First-principles data

Compound  Space group  Method  Mean bond length between the Li site and its 6 nearest neighbours [Å]
lithium tetrachlorogallate  C2/m  PBE+D3(BJ)  2.506